According to r2SCAN+rVV10, a single Ir adatom on Ir(111) with 25% of the surface-layer atoms replaced by Ag (remark: the added element's arrangement is assumed) has a minimum adatom–Ir distance in the ground-state adsorption geometry of 2.43 Å, an elevation above the unadsorbed surface's outermost atom at the energetically lowest site of 1.29 Å, a Bader charge in the ground-state adsorption site of -0.15 e and an unsigned Hirshfeld spin moment of the adatom in its ground-state adsorption site of 0.51 μ_B.